Simulation summary

monoclinic Ni2GaGe (P2_1) by r²SCAN => average Bader volume per Ni atom 11.8 Å³, average Bader volume per Ga atom 12.1 Å³, average Bader volume per Ge atom 13.8 Å³
Zr6VRh5 (Immm) by r²SCAN => V/N 17.9 Å3/atom
monoclinic Sr3Ca5Mn7TiO24 (Cm) by r2SCAN+U => electron effective mass m* 0.51 m0
La2Pt9In (Cmmm) by r²SCAN => ratio of absorption cross-section to particle volume for a small sphere suspended in water at wavelengths of 400 to 700 nm 15 μm²/μm³, ratio of absorption cross-section to particle volume for a small sphere suspended in water at wavelengths of 700 to 1350 nm 3.8 μm²/μm³
triclinic C28H32NiP2S2 (P-1) by HSE06 => calculated minimum direct band gap 3.29 eV, calculated E_g^SOC 3.29 eV
Na3Sc3USe8 (R-3m) by r2SCAN+rVV10 => in-plane (ab) electron effective mass 4.8 m0
orthorhombic LaCo2B6 (Immm) by r²SCAN => d_NN(B–B) 1.73 Å, minimum cobalt–boron bond distance d_min 2.08 Å, minimum lanthanum–boron bond distance d_min 2.80 Å
CsGeNbS5 (P-1) by r2SCAN+rVV10 shifted to the HSE06 gap => zero-frequency electronic refractive index 2.66, high-frequency dielectric constant 7.09, RI at 589 nm 2.89, optical birefringence (λ → ∞) 0.704, optical anisotropy Δn (589 nm) 0.690, direct absorption onset at α = 1 μm⁻¹ 1.64 eV
Sc2CoNiGa10 (P4/mmm) by r²SCAN => unscreened intraband plasma energy 4.80 eV, lowest of the three principal unscreened plasma energies 3.01 eV, lowest plasmon frequency 14.95 eV, opaque-surface solar absorptance α_sol 40 %, visible light transmission (VLT) through a 10 nm film 16 %, width of the hyperbolic region 0.00 eV
tetragonal Ca2MgPd3Ga4 (P-4m2) by r²SCAN => ρλ product along the least favorable axis 25.7 ×10⁻¹⁶ Ω m²
Hf4C2Bi (R-3m) by r²SCAN => hafnium 5d occupation number per atom 2.9, centre of gravity of the occupied Hf 5d states with respect to the Fermi energy -2.91 eV, carbon 2p occupation number per atom 3.3, centre of gravity of the occupied C 2p states with respect to the Fermi energy -3.88 eV, bismuth 6s occupation number per atom 1.7, centre of gravity of the occupied Bi 6s states with respect to the Fermi energy -11.95 eV
orthorhombic Sm2Al3Ge4 (Cmce) by r²SCAN => partial DOS of Sm 5d states at E_F per eV and Sm atom 0.35, partial DOS of Al 3p states at E_F per eV and Al atom 0.10, partial DOS of Ge 4s states at E_F per eV and Ge atom 0.034, partial DOS of Ge 4p states at E_F per eV and Ge atom 0.14
monoclinic CaEuAl3O7 (P2_1) by r²SCAN => electron density-of-states effective mass 13 m0, effective density of states at the conduction band edge at 300 K 1.2e+21 per cm³, ΔE to next CB (same spin) 0.00 eV, energy separation to the opposite-spin conduction band minimum 3.91 eV, hole effective mass m_p* 11 m0, density-of-states mass m_d* for holes 7.4 m0
Ca4Al6PoO12 (I-43m) by r²SCAN => mean net atomic charge of Ca from Bader analysis 1.60 e, mean net atomic charge of Al from Bader analysis 2.57 e, mean net atomic charge of Po from Bader analysis -1.45 e, mean net atomic charge of O from Bader analysis -1.70 e
monoclinic C14H12CuN6NiO2 (C2/c) by r2SCAN+rVV10 => pressure coefficient of the band gap dE_g/dP 41.6 meV/GPa, calculated hydrostatic deformation potential of the gap (dE_g/dlnV) -0.65 eV, calculated volume deformation potential of the minimum direct band gap -0.62 eV, hydrostatic bulk modulus 15.6 GPa
MnRhPtCu (Pmmm) by r²SCAN => DOS at the Fermi level 0.68 per eV per atom